DFT results

At the ωB97X-D3(BJ) level, gaseous Co(SiCl3)(CO)3⁺ (doublet, cation of: tricarbonyl(trichlorosilyl)cobalt) shows a Hirshfeld spin per CO of 0.01.
According to ωB97X-D3(BJ), gaseous RuI(CO)4 (name: tetracarbonyliodoruthenium) has a Hirshfeld spin per CO of 0.07.
According to ωB97X-D3(BJ), gaseous IrF(CO)3⁺ (doublet, cation of: tricarbonylfluoroiridium) has a Hirshfeld spin per CO of 0.01.
According to ωB97X-D3(BJ), gaseous CoMe(CO)3⁺ (doublet, cation of: tricarbonyl(methyl)cobalt) has a Hirshfeld spin per CO of -0.01.
According to ωB97X-D3(BJ), gaseous MnBr(CO)4⁻ (doublet, anion of: bromotetracarbonylmanganese) has a Hirshfeld spin per CO of 0.05.